{"formula": "Cu(111) (clean surface)", "case": "reaction SiMe3(NMe2) → SiMe3* + NMe2* (SiMe3(NMe2) = (dimethylamino)trimethylsilane), simulation cell cross-section 0.88 nm²", "xc": "r2SCAN+rVV10", "transition-state Bader charge of the reacting Cu atom [e]": -0.13, "transition-state Bader charge of the reacting Si atom [e]": 2.33, "transition-state Bader charge of the reacting N atom [e]": -1.10}
{"formula": "bare Cu2O(111)", "case": "ligand transfer O* + Hacac → O-H* + acac*, which hands acac to a top Cu atom (originally bonded to 1 O), 1.24 nm² cell", "xc": "r2SCAN+rVV10", "transition-state Bader charge of the reacting Cu atom [e]": 0.59, "transition-state Bader charge of the reacting H atom [e]": 0.66}
{"formula": "clean (111) surface of CuO", "case": "ligand transfer O* + NbF5 → O-NbF4* + F*, which hands F to a top Cu atom (originally bonded to 3 O), 1.39 nm^2 surface supercell", "xc": "r2SCAN+rVV10", "remark": "r2SCAN+rVV10 distorts this crystal's cell", "transition-state Bader charge of the reacting Cu atom [e]": 1.12, "transition-state Bader charge of the reacting O atom [e]": -1.15, "transition-state Bader charge of the reacting Nb atom [e]": 3.03, "transition-state Bader charge of the reacting F atom [e]": -0.72}